Calculated properties

SrGa2 (P6/mmm, hexagonal), ε_[1-100] = +3%, uniaxial by PBEsol+D3(BJ) → lowest optical phonon at the zone centre (negative if imaginary) 73.28 cm⁻¹
WTa6 (I4/mmm, tetragonal) by PET-OMat-S (machine-learned potential) → lowest optical phonon at the zone centre (negative if imaginary) 44.29 cm⁻¹
Sr3Zn6Al3PbGe2 (Fmm2) by PET-OMat-S (machine-learned potential) → lowest optical phonon at the zone centre (negative if imaginary) 54.80 cm⁻¹
Lu2TaN3O (Immm, orthorhombic) by MACE-MPA-0 (machine-learned potential) → lowest optical phonon at the zone centre (negative if imaginary) -217.7 cm⁻¹
Fe14AlPb (Cmmm, orthorhombic) by PBEsol → lowest optical phonon at the zone centre (negative if imaginary) 70.58 cm⁻¹
AlTa2W8 (C2/m, monoclinic) by PET-MAD-S 1.6 (machine-learned potential) → lowest optical phonon at the zone centre (negative if imaginary) 89.87 cm⁻¹
LiBSe2 (I-42d, tetragonal) by PET-OMat-S (machine-learned potential) → lowest optical phonon at the zone centre (negative if imaginary) 82.89 cm⁻¹
Sr4Li3Sn (Pmm2, orthorhombic) by PET-OMat-S (machine-learned potential) → lowest optical phonon at the zone centre (negative if imaginary) 35.61 cm⁻¹
Au4GeSb3 (Pm-3m, cubic) by r2SCAN → lowest optical phonon at the zone centre (negative if imaginary) 39.73 cm⁻¹
Pt3Mg (I4/mmm, tetragonal) by PBEsol → lowest optical phonon at the zone centre (negative if imaginary) 89.45 cm⁻¹
TaW3 (Immm, orthorhombic) by PET-OMAD-S (machine-learned potential) → lowest optical phonon at the zone centre (negative if imaginary) 136.6 cm⁻¹
La3Mg4Tb (P4/mmm) by SevenNet-l3i5 (machine-learned potential) → lowest optical phonon at the zone centre (negative if imaginary) 39.73 cm⁻¹
Fe2Co3Ga (P-3m1, trigonal) by MACE-MPA-0 (machine-learned potential) → lowest optical phonon at the zone centre (negative if imaginary) 100.0 cm⁻¹
Ru2As2TeSe (P-1, triclinic) by PET-OMat-S (machine-learned potential) → lowest optical phonon at the zone centre (negative if imaginary) 90.80 cm⁻¹
Mn4Pt2CuAu (C222, orthorhombic) by SevenNet-l3i5 (machine-learned potential) → lowest optical phonon at the zone centre (negative if imaginary) 21.57 cm⁻¹
HfAg8 (I4/mmm) by r2SCAN → lowest optical phonon at the zone centre (negative if imaginary) 77.62 cm⁻¹
SrMg2Ag (Cmcm) by PET-OMat-S (machine-learned potential) → lowest optical phonon at the zone centre (negative if imaginary) 52.46 cm⁻¹
YSc2InN4 (Cm, monoclinic) by PET-OMat-S (machine-learned potential) → lowest optical phonon at the zone centre (negative if imaginary) 118.2 cm⁻¹
HgCdS2 (R3m) by PBEsol → lowest optical phonon at the zone centre (negative if imaginary) 30.31 cm⁻¹
VNb2WSe8 (Pmm2, orthorhombic) by rVV10 → lowest optical phonon at the zone centre (negative if imaginary) 19.71 cm⁻¹
MgZrTe2 (P63/mmc, hexagonal) by SOGGA11 → lowest optical phonon at the zone centre (negative if imaginary) 50.86 cm⁻¹
NiPd3 (Cmmm, orthorhombic) by EAM (force field) → lowest optical phonon at the zone centre (negative if imaginary) 73.58 cm⁻¹
HfAgF6 (R-3, rhombohedral) by SevenNet-0 (machine-learned potential) → lowest optical phonon at the zone centre (negative if imaginary) 55.30 cm⁻¹
CuHfF6 (R-3, rhombohedral) by PET-OMat-S (machine-learned potential) → lowest optical phonon at the zone centre (negative if imaginary) -104.8 cm⁻¹
ScTaRuIn (P4mm, tetragonal) by PBEsol → lowest optical phonon at the zone centre (negative if imaginary) 89.00 cm⁻¹
Nb2CrMo (P4/mmm) by PBEsol → lowest optical phonon at the zone centre (negative if imaginary) 182.4 cm⁻¹
Ta2RuAl3 (P63/mmc, hexagonal) by MACE-MPA-0 (machine-learned potential) → lowest optical phonon at the zone centre (negative if imaginary) 75.99 cm⁻¹
Mo3Co4Ni5 (P4/mmm, tetragonal) by MACE-MPA-0 (machine-learned potential) → lowest optical phonon at the zone centre (negative if imaginary) 85.42 cm⁻¹
CsNa2Sb (R-3m, rhombohedral) by PBEsol → lowest optical phonon at the zone centre (negative if imaginary) 34.23 cm⁻¹
TiIr5 (F-43m, cubic) by PBEsol → lowest optical phonon at the zone centre (negative if imaginary) -126.4 cm⁻¹
Ba2TlPCl2 (P-6m2, hexagonal), -2.25% uniaxial deformation along [1-100], cell otherwise fixed by rev-vdW-DF2 → lowest optical phonon at the zone centre (negative if imaginary) 26.63 cm⁻¹
C7H3F2As (P21/m, monoclinic) by PET-MAD-S 1.6+D3(BJ) (machine-learned potential) (remark: doubtful: it relaxed to a cell whose proportions differ from the given one's by over 8%) → lowest optical phonon at the zone centre (negative if imaginary) 37.52 cm⁻¹